First-principles data

At the r2SCAN molecular dynamics level, the recoil ejection of Ir from the surface of bare Ir(111) (kick 25° from the outward normal at a random open azimuth to the Ir atom, which has 9 Ir-Ir bonds to the surface and is outermost, 0.76 nm² cell at 0 K, one trajectory after a recoil of 12.25 eV) shows an atomic-sphere magnetic moment of the Ir at t = 18.33 fs of 0.00 μ_B, an atomic-sphere magnetic moment of the Ir at t = 34.98 fs of 1.04 μ_B, an atomic-sphere magnetic moment of the Ir at t = 52.63 fs of 1.41 μ_B, an atomic-sphere magnetic moment of the Ir at t = 71.57 fs of 1.69 μ_B, an atomic-sphere magnetic moment of the Ir at t = 95.93 fs of 1.98 μ_B and an atomic-sphere magnetic moment of the Ir at t = 123.13 fs of 2.16 μ_B.